AlGaPAs (space group Pmc21), +3.6% shear strain between [001] and [010]; LAK (remark: doubtful); effective mass of electrons 0.27 m0
Ga5PAs4 (space group Cm); PBEsol+D3(BJ); effective mass of electrons 0.05 m0
PbSnO2, sheet, +2% uniaxial strain in its plane, at right angles to a shortest lattice vector, other dimensions held; LDA (remark: doubtful: the k-points may have missed a band edge, or a crossing of bands); effective mass of electrons 0.52 m0
NaCl-type sodium iodide; r2SCAN; effective mass of electrons 0.28 m0
β-tridymite SiO2 (space group P63/mmc), +1.2% uniaxial strain along [11-20]; r2SCAN; effective mass of electrons 0.60 m0 [measured: SiO2 (amorphous): electron mass = 0.5 m_e (film, tunnelling effective mass, thermally grown thin oxide, Fowler-Nordheim tunnelling)]
zinc-blende aluminium phosphide, (110)-plane biaxial strain: +0.8%; GLLB-SC (remark: doubtful); effective mass of electrons 0.34 m0
InGaAlAs3 (space group Cm); PBEsol; effective mass of electrons 0.04 m0
Ba2ZrSnO6 (space group P4/mmm); revPBE; effective mass of electrons 0.28 m0
LuScSi2O7 (space group C2), +3.6% biaxial strain in the (100) plane; r2SCAN; effective mass of electrons 2.58 m0
Li2TaNbS6 (space group R3); PBE; effective mass of electrons 0.55 m0
lithium aluminum disulfide (LiAlS2) (space group P3m1); r2SCAN; effective mass of electrons 0.28 m0
SnAl2HfO6 (space group R3); PBEsol; effective mass of electrons 0.78 m0